1. Eu2Ag2Al (Immm, No. 71): HSE volume 26.9 Å³ per atom
2. Cs4GaBr5 (I4, No. 79): r2SCAN0 calculated smallest direct gap 5.543 eV
3. ScInS2 (P63/mmc), -4.5% biaxial strain in the (0001) plane: PBEsol+D3(BJ)-ATM energy relative to the unstrained cell 34.01 meV/atom, mean in-plane stress, positive in tension -6.376 GPa
4. LaNiZnGa2 (I-4m2, No. 119): HSE volume 18.7 Å³ per atom
5. Al5N2As3 (Cm): r²SCAN mean distance from the N site to its 4 nearest neighbours 1.986 Å
6. La2RuPd (P4/mmm, No. 123): r²SCAN lattice constant a 3.559 Å, lattice constant c 7.419 Å, density 8.574 g/cm³, mean distance to the nearest neighbour 3.101 Å
7. Ca3Ga2As4 (C2/c, No. 15): GGA-PBEsol transverse speed of sound in a polycrystal 2.595 km/s, elastic Debye temperature 299.1 K
8. Sr4CdO5 (I4/mmm): r2SCAN+D4 (remark: doubtful) hole mass (harmonic mean over directions) 2.673 m_e